compound	case	functional	remark	Gibbs free energy of the reactant complex relative to the separated reactants at 25 °C [kJ mol⁻¹]	free energy of TS1 with respect to the isolated reactants at 25 °C (Si–O formation with 2 H transfers) [kJ mol⁻¹]	ΔG$_{IM}$ relative to the sum of the isolated reactants (adduct intermediate, T = 25 °C) [kJ mol⁻¹]	free energy of the second transition state (Si–Si bond breaking with hydrogen transfer) with respect to the isolated reactants at 25 °C [kJ mol⁻¹]	relative free energy of the product complex (PC) at 25 °C, with the sum of the isolated reactants set to zero [kJ mol⁻¹]
Si-Si bond-breaking attack of OH⁻(aq) on the Si(SiH$_{3}$)F$_{2}$-SiH$_{3}$ cluster model of silicon	4 additional explicit water molecules, 1 M etchant, associative mechanism	r2SCAN-D4/SMD//B3LYP-D4	this method missed its lab check	21.3	19.5	-51.3	-6.4	-160.3